Task: estimate the r²SCAN+rVV10 result for substitutional P on the S site ($\mathrm{P_{S}}$) in ordered GeSe$_{0.75}$S$_{0.25}$ in P$\bar{1}$ (ordered alloy).
Answer: Bader charge of the P atom in charge state -1 -0.81 e

Q: What does r²SCAN+rVV10 give for a neutral P atom on As's site in clean InAs (110) (1.57 nm² supercell)?
A: The q$_{Bader}$(P), first atomic layer is -0.83 e, the Bader atomic charge of P in layer 2 is -0.95 e, the Bader charge of the P atom in the third atomic layer is -0.96 e, the Bader charge of P in layer 4 is -0.95 e and the Bader charge of the P atom in the sixth atomic layer is -0.95 e.

Task: estimate the r²SCAN+rVV10 result for P in an interstitial position ($\mathrm{P_{i}}$) in sphalerite-type CdTe.
Answer: Bader charge of the P atom in charge state +2 -0.12 e, Bader charge of the P atom in charge state +1 -0.31 e, Bader charge of the P atom in charge state 0 -0.58 e and Bader charge of the P atom in charge state -1 -0.68 e